crystal & method & dopant segregation energy referenced to the bulk [eV] & ΦBn shift [eV] \\
\hline
sample 23 of the contact of amorphous Ti0.50Si0.50 on silicon with Si replaced by B at plane 2, site 1 (4 Si neighbours) & HSE06 with spin–orbit coupling & -0.88 & 0.228 \\